When monoclinic ordered In₀.₂₅Ga₀.₇₅Se₀.₇₅S₀.₂₅ (Pm, no. 6) is calculated with LDA, the calculated energy band gap is 0.6 eV.
When monoclinic ordered Mg₀.₂₅Cd₀.₂₅Zn₀.₅Te (Cm, no. 8) is calculated with r2SCAN0, the calculated energy band gap is 2.7 eV.
When cubic RuPdGa₂(110) surface (Fm3̄m, no. 225) (6.4 Å thick film) is calculated with LDA, the calculated energy band gap is 0.0 eV.
We ran HISS on the (10-10) surface of Pb3Sn3S2Se4 (P-3m1) (7.3 Å film) and found that its calculated energy band gap is 1.3 eV.
We ran HSE06 on trigonal AlB₃P₂As₂ (P3m1, no. 156) and found that its calculated energy band gap is 0.0 eV.
We ran PBEsol+DMFT on orthorhombic Co₄PdNi(110) surface (Amm2, no. 38) (4.3 Å thick film) and found that its calculated energy band gap is 0.0 eV.
We ran HSE06 on orthorhombic V₄Pd(100) surface (Fmmm, no. 69) (10.7 Å thick film) and found that its calculated energy band gap is 0.0 eV.
When orthorhombic TaCuGe(001) surface (Pnma, no. 62) (14.7 Å thick film) is calculated with HSE12s+SOC, the calculated energy band gap is 0.0 eV.
When a (010)-cut slab of silver aluminum ditelluride (~9 Å thick ({110} of the parent cubic lattice)) is calculated with PBEsol+D3(BJ), the calculated energy band gap is 0.7 eV.
We ran LDA on monoclinic PdNiSn₄ (P2₁/c, no. 14) and found that its calculated energy band gap is 0.0 eV.
When the (10-10) surface of Zr2Ta3Ir (P63/mmc) (4.8 Å film) is calculated with PBEsol, the calculated energy band gap is 0.0 eV.
When tetragonal Sc₅Ir₄Ga(110) surface (P4/mmm, no. 123) (4.5 Å thick film) is calculated with PBEsol, the calculated energy band gap is 0.0 eV.
When monoclinic Ca₂ScOsO₆ (P2₁/c, no. 14) is calculated with HSE06 (remark: not the ground state), the calculated energy band gap is 1.8 eV.
We ran BEEF-vdW on a (101̄0)-cut slab of Zr₂NiZn₃ (film thickness ~9 Å, plane indexed on the ordered lattice, Hg replacing the outermost Zn atoms) and found that its calculated energy band gap is 0.0 eV.
We ran HSE06 on cubic Ta₃In (Pm3̄n, no. 223) and found that its calculated energy band gap is 0.0 eV.
When Yb2GdIn3 (P-3m1) is calculated with LDA, the calculated energy band gap is 0.0 eV.
When monoclinic NbVO₅ (P2₁/m, no. 11) is calculated with PBEsol, the calculated energy band gap is 1.7 eV.
When Zn2CdHgTe3Se (Cm) is calculated with HSE06, the calculated energy band gap is 1.2 eV.
When Co8NiPt2 (Cm) is calculated with r2SCAN+rVV10, the calculated energy band gap is 0.0 eV.
When triclinic Pb₆TeSe₃Br₄ (P1, no. 1) is calculated with HSE06, the calculated energy band gap is 1.7 eV.
When B19 TiPt (Pmma) is calculated with r2SCAN-L, the calculated energy band gap is 0.0 eV.
When monoclinic GaAlTe₃ (Cc, no. 9) is calculated with PBEsol+D3(BJ), the calculated energy band gap is 0.7 eV.
When tetragonal Cu₂MoSe₄ (I4̄2m, no. 121) is calculated with r2SCAN+rVV10, the calculated energy band gap is 1.0 eV.
We ran HSE06 on rhombohedral barium bismuth oxide(101̄0) surface (5.3 Å thick film) and found that its calculated energy band gap is 0.0 eV.
When the (001) surface of Hf2TaGe6 (C222) (20.7 Å film) is calculated with HSE06, the calculated energy band gap is 0.0 eV.
We ran r2SCAN on the (100) surface of Rh5Al (Cmmm) (11.3 Å film) and found that its calculated energy band gap is 0.0 eV.
We ran PBEsol on tetragonal Nb₈Ir(100) surface (I4/mmm, no. 139) (19.4 Å thick film) and found that its calculated energy band gap is 0.0 eV.
When rutile-type molybdenum(IV) oxide(110) surface (10.4 Å thick film) is calculated with HSE06, the calculated energy band gap is 0.0 eV.
When tetragonal ordered TiIn₀.₈Al₀.₂(101) surface (P4/mmm, no. 123) (8.7 Å thick film) is calculated with PBEsol+DMFT, the calculated energy band gap is 0.0 eV.
We ran SOGGA on orthorhombic Nb₂VNi (Ama2, no. 40) and found that its calculated energy band gap is 0.0 eV.
We ran HISS on orthorhombic TaRhP (Pnma, no. 62) and found that its calculated energy band gap is 0.0 eV. Experimentally, it has a band gap of 0 eV (C37 (Co2Si type), a metal, no gap).
When the (100) surface of Mg2CuInS4 (I-42m) (14.0 Å film) is calculated with HSE06, the calculated energy band gap is 2.3 eV.